Computed values

HISS+SOC predicts that a nanosheet of MgPb$_{2}$I$_{6}$ [C2/m, #12] (2L) has a CBM depth below vacuum of 4.0 eV.
DFT-LDA predicts that a (110) thin film of ScPt$_{2}$In (thickness ~7 Å, Al replacing the outermost In atoms) (remark: doubtful) has an electron work function of 4.4 eV.
r2SCAN meta-GGA gives the (100) surface plane of Mn$_{4}$GaAl$_{5}$ [C2/m, #12] (5.9 Å thick film) a mean distance to the closest neighbouring atom of 2.563 angstrom, a height difference between the highest and lowest nuclei in the film of 4.434 angstrom and a smallest interatomic separation of 2.509 angstrom.
r2SCAN meta-GGA predicts that the Sc$_{Ag}^{×}$ defect in ScPtAg [P4/nmm, #129] (24-atom supercell) has a DOS near E$_{F}$ (about ±0.4 eV) of 0.524 states/eV per atom.
r2SCAN meta-GGA gives the V$_{Ta}^{×}$ defect in TaWMo$_{2}$ [P4/mmm, #123] (32-site supercell, all Δμ = 0 relative to the elemental phases) an E$_{f}$ of 5.1 eV.
rMS-RPBEl predicts that a sheet of TiSTe [P2/m] (1 layer) (remark: doubtful: it includes the strain energy of another functional's geometry) has a formation enthalpy of -1.0 eV per atom.
DFT (PBEsol) gives the (11$\bar{2}$0) surface plane of Ca$_{2}$AsI [R$\bar{3}$m, #166] (8.7 Å thick film) an ionization energy of 3.9 eV.
HSE06 hybrid DFT gives the (11$\bar{2}$0) surface plane of K$_{2}$PbSnAs$_{2}$ [P3m1, #156] (10.5 Å thick film) a CBM depth below vacuum of 2.8 eV.
HSE12 gives the (101) surface of La5AgIn4 [P4/mmm] (10.9 Å film) (remark: doubtful: it includes the strain energy of another functional's geometry) a surface energy γ of 1.1 J/m².
r2SCAN meta-GGA gives the (11$\bar{2}$0) surface plane of ZnGa$_{4}$As$_{4}$S [R3m, #160] (4.0 Å thick film) a surface energy γ of 0.5 J/m².
r2SCAN meta-GGA gives a neutral Al vacancy in Pd9Al2Bi [P4/mmm] (48-atom cell) an average displacement of first-nearest-neighbor atoms away from the defect site of 0.009 angstrom and a largest displacement of a host atom of 0.266 angstrom.
HSE06 hybrid DFT gives HfCrAl$_{4}$ [Pmma, #51] a net magnetization of 0.3 μB/atom.
rev-vdW-DF2 gives a nanosheet of HfTaV$_{2}$S$_{8}$ [P2/m, #10] (2L) a DOS near E$_{F}$ (about ±0.2 eV) of 0.516 states/eV per atom, a spin polarization around the Fermi energy of 45.48 % and a largest local spin magnetic moment μ$_{spin}$ of 1.070 μB.
rev-vdW-DF2 gives a neutral Pt vacancy (site 1 of 4) in Pt4S5Te3 [Pm] (24-atom cell, from the pure elements) (remark: doubtful: it includes the strain energy of another functional's geometry) an E$_{f}$ of 2.5 eV.
DFT (PBEsol) gives the O$_{i}^{×}$ defect in CaFeTeO$_{6}$ [P312, #149] (27-site supercell, all Δμ = 0 relative to the elemental phases) an E$_{f}$ of 3.0 eV.
PET-MAD-S 1.6 (machine-learned potential) predicts that the (100) surface plane of BaAg$_{2}$InSn [Imm2, #44] (9.4 Å thick film) has a surface energy γ of 0.7 J/m².